Formula & Space group & Case & Method & Remark & Result \\
\hline
SnGeCSi₅ & P222 & - & DFT-r2SCAN & - & volume 19.0 Å³ per atom \\
ordered In₀.₂₅Al₀.₆₂₅Ga₀.₁₂₅Te₀.₁₂₅Se₀.₃₇₅S₀.₅ & Cm & - & DFT (LDA) & doubtful: it includes the strain energy of another functional's geometry & formation energy -0.68 eV per atom \\
Sc₂Mn₂CoAl & C2/m & - & DFT-PBEsol & - & mean distance from Mn to its 12 nearest neighbours 2.684 Å; mean distance from Co to its 12 nearest neighbours 2.680 Å \\
WTi₂O₆ & - & (101̄0) slab, ~13 Å thick, indexed on the ordered crystal's axes, outermost Ti replaced by Mo & DFT-PBEsol & - & work function 3.47 eV \\
ordered Sn₀.₆Ge₀.₄ & C2 & Sb_Sn (site 1 of 6), substituted fraction x = 1/18 & DFT-r2SCAN & - & substitution energy 0.32 eV \\
La₆P₅S & C2/m & neutral V_P (site 2 of 3), 36-atom cell, μ_i = μ_i(pure element) & DFT-HSE06 & doubtful: it includes the strain energy of another functional's geometry & formation energy 3.80 eV \\
Pb₄SnSe₂Te₃ & Cm & - & DFT-r2SCAN & doubtful & mean electron effective mass 0.16 electron masses \\
Cu3Au-type TiIr₃(311) slab & - & 3.5 Å slab & r2SCAN+SOC & doubtful: it includes the strain energy of another functional's geometry & surface energy 3.15 J/m² \\
TaO₂ (tantalum dioxide) & P2₁/c & (001) facet, 10.1 Å slab & MACE-MPA-0 (machine-learned potential) & - & surface energy 0.77 J/m² \\
ScCoBN(100) slab & P4/nmm & 8.2 Å slab & DFT (LDA) & - & density of states within about 0.2 eV of the Fermi level 0.486 states/eV per atom \\
HfCrSi & Pnma & - & DFT-r2SCAN & - & density of states within about 0.4 eV of the Fermi level 0.565 states/eV per atom \\
Nb₃CN₂ & Immm & neutral C_N, 30-atom cell, μ_i = μ_i(pure element) & WC & doubtful: it includes the strain energy of another functional's geometry & formation energy 1.36 eV \\
V₃Mo₃Sb₂(101̄0) slab & R32 & 6.1 Å slab & DFT-HSE06 & - & calculated band gap 0.00 eV \\
Li₂PtBr₆ & P3̄1m & 2D slab, 3-layer stack & r2SCAN+rVV10 & - & ionization potential 7.27 eV \\
VCo3 & Pm-3m & (111) surface, 6.0 Å film & PBEsol+DMFT & - & largest lasting moment of a d shell in the paramagnet 0.444 μB; largest instantaneous moment of a d shell 1.960 μB; mass enhancement of the quasiparticles 1.680 \\
Ni₅Ga₆(001) slab & Immm & 5.9 Å slab & DFT-PBEsol & - & density of states within about 0.2 eV of the Fermi level 0.572 states/eV per atom \\
HgZn₂Te₃(112̄0) slab & P3m1 & 8.8 Å slab & DFT-r2SCAN & - & ionization potential 5.36 eV \\
CsNaHgS₂ & C2/m & neutral Hᵢ, 30-atom host supercell & DFT-r2SCAN & - & net spin moment of the cell 1 μB; largest spin moment on one atom 0.267 μB \\
BiGaO₃ & P2₁/c & Zn_Ga, substituted fraction x = 1/8 & DFT-PBEsol & - & net spin moment of the cell 1 μB; largest spin moment on one atom 0.143 μB \\
Sr₂Al₇Si & P4̄m2 & neutral Srᵢ, 40-atom host supercell & DFT-r2SCAN & - & density of states within about 0.4 eV of the Fermi level 0.307 states/eV per atom \\
Mn₄CuO₈(100) slab & C2/m & 7.6 Å slab & DFT-r2SCAN & - & ionization potential 4.75 eV \\
MnAgIn₂S₄ & I4̄2m & - & MACE-MPA-0 (machine-learned potential) & - & formation energy -0.46 eV per atom \\
NiAg₈ & I4/mmm & neutral Oᵢ, 27-atom cell, μ_i = μ_i(pure element) & DFT-PBEsol & - & formation energy 0.14 eV \\
Y2CuS & P21/m & - & WC & - & density of states within about 0.4 eV of the Fermi level 0.591 states/eV per atom \\
K2MgH4 & I4/mmm & (100) surface, 10.0 Å film & DFT-HSE06 & - & distance between the film's outermost nuclei 8.184 Å; shortest distance between two atoms 1.931 Å \\
Mg₈In & I4/mmm & neutral Nᵢ, 27-atom host supercell & DFT-HSE06 & - & density of states within about 0.4 eV of the Fermi level 0.352 states/eV per atom \\
Fe₂Pd₄Ni₅ & C2/m & - & EAM (force field) & - & elastic Debye temperature 309.2 K \\
AuI (gold(I) iodide) & C2/m & neutral V_Au (site 1 of 2), 32-atom host supercell, I-rich regime & mBEEF & doubtful: it includes the strain energy of another functional's geometry & formation energy -0.27 eV \\
BiSb₃Se₄Te₂ & Cm & 2D slab, 2-layer stack & rev-vdW-DF2 & - & calculated smallest direct gap 0.517 eV \\
Rb2LiAlH6 & Fm-3m & - & TM & doubtful: it includes the strain energy of another functional's geometry & formation energy -0.33 eV per atom \\
PtPdF₅ & C2/c & Ni_Pt, substituted fraction x = 1/4 & r2SCAN+rVV10 & - & density of states within about 0.4 eV of the Fermi level 0.205 states/eV per atom; spin polarisation near the Fermi level 2.22 %; net spin moment of the cell 1.998 μB; largest spin moment on one atom 1.700 μB \\
Sn₄GeSi₇ & P1 & Bi_Sn (site 2 of 4), substituted fraction x = 1/12 & DFT-r2SCAN & - & substitution energy 0.87 eV \\